crystal	space group	method	peak center of the strongest Raman line [cm^-1]	area fraction of the most intense Raman line in per cent	absolute Raman scattering efficiency of the strongest line [×10⁻⁹ per cm per sr]	spectrally integrated Raman efficiency (all bands) [×10⁻⁹ per cm per sr]	⟨ε_∞⟩
CaGa2O4	Pna2_1	DFT-r2SCAN	542	14	32	230	3.29
Cu4S4Zr	I-42m	DFT-r2SCAN	417	37	4000	11000	8.10
Rb2Te2	P-62m	r2SCAN+rVV10 and r2SCAN	170	67	13000	19000	4.00
AlCuS4Zn2	I-42m	DFT-r2SCAN	299	44	440	990	5.72
FNbO2	Cc	DFT-r2SCAN	200	25	2300	9100	4.26
O7Ta2Th	C2/m	DFT-r2SCAN	54	17	200	1200	4.97
LiClO4·3H2O	P6_3mc	r2SCAN+rVV10 and r2SCAN	943	29	84	280	2.27
Ba3O26Si4Ta6	P-62m	DFT-r2SCAN	81	9	33	360	3.83
O4RhSb	I4_1md	DFT-r2SCAN	771	52	2400	4600	6.71
NbP2S8	P-4n2	DFT-r2SCAN	584	15	600	4100	4.87
Ba2O4Ti	P2_1/c	DFT-r2SCAN	759	25	120	490	3.64
TiIrZnAl	F-43m	DFT-r2SCAN	265	60	22000	36000	24.56
ilmenite-type O3SiZn	R-3	DFT-r2SCAN	348	20	9.0	46	3.54
O13Re2S2	Pba2	r2SCAN+rVV10 and r2SCAN	1061	13	200	1500	3.21
GaInSe2Te2Zn	C2	r2SCAN+rVV10 and r2SCAN	101	30	4300	15000	7.80
O5Sc2Zn2	R3m	DFT-r2SCAN	377	25	43	170	4.10
Ga2O7Sb2Sr	R32	DFT-r2SCAN	594	26	140	520	3.43
ordered Hf0.5Ti0.5S3	Pm	r2SCAN+rVV10 and r2SCAN	74	19	3700	20000	8.14
GeSi7O16	P3121	DFT-r2SCAN	458	48	49	100	2.44
gallosilicate sodalite ClGa3Na4O12Si3	-	DFT-r2SCAN	479	61	43	70	2.34
ordered Ba0.75Sr2.25AlO4F	P422	DFT-r2SCAN	678	21	13	62	3.28
C6H15BrN3NaO3	P31c	r2SCAN+rVV10 and r2SCAN	3017	18	110	650	2.69
CaGe2O7Ti	C2	DFT-r2SCAN	555	13	73	550	3.89
ordered In0.5Al0.5As	R3m	r2SCAN+rVV10 and r2SCAN	57	30	1400	4800	9.81
MgN2Zr	I4_1/amd	DFT-r2SCAN	534	63	2700	4200	8.04
Mg2O8Sn3	P6_3mc	DFT-r2SCAN	641	46	90	200	3.51
RbB3O5	P212121	DFT-r2SCAN	213	13	8.7	65	2.34
NaSm3GeS7	P63	DFT-r2SCAN	364	42	1200	3000	6.54
YAgTeSe	P21	r2SCAN+rVV10 and r2SCAN	154	36	1800	5000	8.98
Ba2Sr2BiSbO	I4mm	r2SCAN+rVV10 and r2SCAN	88	31	600	2000	8.04
Sr2Bi2O2Te3	C2/m	r2SCAN+rVV10 and r2SCAN	61	36	31000	86000	11.45
BiF7Ge	P2_1	DFT-r2SCAN	655	28	54	190	2.54